Crystal; Symmetry; Case; Theory; Remark; Result
Pb5Sn2S4Se3; #5; -; PBEsol; -; "a 7.267 Å; b lattice parameter 29.43 Å; c 4.194 Å"
ordered PbSe0.25S0.75; #221; neutral antisite Se on the Pb sublattice (next to 4 S and 2 Se), cell size N_atoms = 32; PBE; -; "mean radial displacement of the defect's first coordination shell (positive outward) 0.032 Å; maximum host-atom displacement 0.361 Å"
B33 ZrNi; Cmcm; W substituting for Zr, 1 in 12; optB88-vdW; doubtful: it includes the strain energy of another functional's geometry; ΔE_sub 1.78 eV
ordered Ge0.5Si0.5O2; #14; -; PBE; -; heat of formation -2.10 eV per atom
PbSnI4; P2/m; sheet, 1 layer; PET-OMat-S+D3(BJ) (machine-learned potential); -; cleaving energy 0.19 J/m²
ditungsten boride; #140; Mo atom occupying a W lattice site, biaxial ε_∥ = -2% on (001), doping level 1/16; BLYP; doubtful: it includes the strain energy of another functional's geometry; ΔE_sub -0.13 eV
FePtNi; #1; -; EAM (force field); -; average volume per atom 12.0 Å³ per atom
monoclinic cobalt diantimonide; #14; (001) facet, thickness t = 8.6 Å; LDA; doubtful; electronic density of states near the Fermi level (within about 0.2 eV) 0.804 states/eV per atom